Computed values

| crystal | symmetry | method | result |
|---|---|---|---|
| Sn5Tl4S12 | P-1 | the study of doping limits (r²SCAN+rVV10, against HSE06's band edges) | n-type doping limit below the conduction-band bottom 0.09 eV; p-type doping limit above the valence-band top 0.72 eV |
| V2NbTiO9Cl | P4/n | r²SCAN+U+rVV10 | energy of formation -2.57 eV per atom |